Simulation summary

monoclinic Hf7Zr(CN2)16 (C2)
functional: r2SCANh
formation energy: -0.62 eV per atom

orthorhombic GaOF (Pnma)
functional: HSE06
formation energy: -2.30 eV per atom

tetragonal Fe6AlGe (P4/mmm)
functional: r2SCAN
formation energy: -0.03 eV per atom

olivine-type Cd2GeO4 (Pnma)
functional: r2SCAN
formation energy: -1.57 eV per atom

trigonal SbSe (P-3m1)
functional: r2SCAN+rVV10
formation energy: -0.22 eV per atom

monoclinic Ta3Te4S2 (C2/m)
functional: r2SCAN+D4
formation energy: -0.65 eV per atom

trigonal FeHfI6 (P-31c)
functional: r2SCAN+rVV10
formation energy: -0.76 eV per atom

K2SrNb6Cl18 (R-3)
functional: HSE06
formation energy: -1.70 eV per atom

orthorhombic TiTaN (Cmmm)
functional: r2SCAN
formation energy: -1.19 eV per atom

hexagonal InAlSe3 (P61)
functional: HSE06
formation energy: -0.83 eV per atom

YAgTeS (P21)
functional: r2SCAN
formation energy: -1.31 eV per atom

tetragonal Sr7PbMn4Sb4O24 (I-4)
functional: r2SCAN
formation energy: -2.37 eV per atom